Al(NMe2)3 adsorbed on bare monoclinic HfO2(-111), adsorbed without dissociation, 0.76/nm²; r2SCAN+rVV10; slab deformation energy 1.01 eV; energy cost of distorting the adsorbate from its free geometry to its adsorbed geometry 2.09 eV; interaction energy between the deformed adsorbate and the deformed surface -7.33 eV; change in nonlocal dispersion energy on adsorption -0.85 eV
SiCl4 on F/H-terminated AlN(10-10) (one F atop every surface Al, one H atop every surface N), adsorbed without dissociation, 1.08/nm²; r2SCAN+rVV10; slab deformation energy 0.00 eV; energy cost of distorting the adsorbate from its free geometry to its adsorbed geometry 0.01 eV; interaction energy between the deformed adsorbate and the deformed surface -0.48 eV; change in nonlocal dispersion energy on adsorption -0.31 eV; ΔZPVE upon adsorption 0.01 eV; highest harmonic wavenumber of the adsorbate 620 cm-1